DFT results

A surface Ga atom (bonded to 3 N, and to Cl of the adsorbate; 0.1 Å below the adsorbate-free surface's top heavy atom) beside reacted AlCl3 (split into AlCl2 (on Ga and N) and Cl (on Ga)) on clean (10-10) surface of GaN (surface coverage 1.01 nm⁻²) was studied in r2SCAN+rVV10 (remark: other products may be lower), where its shortest Ga–N bond length equals 1.90 Å, its d_max(Ga–N) equals 1.92 Å and its bond length between surface Ga and adsorbate Cl equals 2.49 Å.